DFT results

formula  symmetry  system  theory  remark  result
Ag1 In7 O24 Y8(01$\bar{1}$) slab  P$\bar{1}$, no. 2  -  r2SCAN  may be polar  surface energy γ 1.3 J/m²
Ga1 Nd1 O4 Sr1(100) slab  Pna2$_1$, no. 33  against: CdTe  r2SCAN+rVV10  4f levels left out  ionization potential (semilocal DFT) 4.73 eV; E$_{vac}$ − E$_{CBM}$ (semilocal DFT) 0.36 eV
In2SeS2  P-3m1  -  r2SCAN  -  magnetization M 0.0 Bohr magnetons per atom
As1 Mg1 Pd2  Pnma, no. 62  -  r2SCAN  -  G 36 GPa; tensile modulus 98 GPa
MnAlTi5TaO16  Cmm2  (100) surface, on: cation  r2SCAN+U  with the H2O split  adsorption energy E$_{ads}$ of H$_2$O on a surface metal or metalloid cation -1.30 eV
Ge2 Ir2 Ru1 Ti2  R3m, no. 160  -  r2SCAN  -  mean atomic volume 15 Å3/atom
C6 Ge2 Ta5 Ti2  P$\bar{3}$m1, no. 164  -  r2SCAN  -  magnetization M 0.0 Bohr magnetons per atom
Ni4Ga3Sb  R3  -  r2SCAN+rVV10  -  density ρ 8.92 g cm⁻³; decomposition energy (negative if stable) 121 meV atom⁻¹; cohesive energy E$_c$ 4.20 eV atom⁻¹; DOS(E$_F$) 0.41 per eV per atom
Mg2 O1 Se1  Pmmn, no. 59  -  r2SCAN  -  density ρ 3.95 g cm⁻³; decomposition energy (negative if stable) 71 meV atom⁻¹; cohesive energy E$_c$ 4.35 eV atom⁻¹
Sc1 Si3 Y4  I4/mcm, no. 140  -  r2SCAN  -  mean atomic volume 24 Å3/atom
As4 Ge5 Si1  C2/m, no. 12  -  r2SCAN  -  magnetization M 0.0 Bohr magnetons per atom
Ge2 Nb1  Pnma, no. 62  -  LDA  -  G 92 GPa; tensile modulus 230 GPa
Mo1 O6 W1  P$\bar{1}$, no. 2  -  r2SCAN+rVV10  -  density ρ 6.05 g cm⁻³; decomposition energy (negative if stable) 9 meV atom⁻¹; cohesive energy E$_c$ 6.14 eV atom⁻¹
pyrochlore Lu$_2$Mn$_2$O$_7$(211) slab  -  -  r2SCAN  -  valence band maximum below the vacuum level 5.3 eV
O8 W3 Zn2  P6$_3$mc, no. 186  -  r2SCAN  -  mean atomic volume 11 Å3/atom
Ge1 Li9 Mg1 Na2 O36 V11  P1, no. 1  -  r2SCAN  -  E$_f$ -2.5 eV atom⁻¹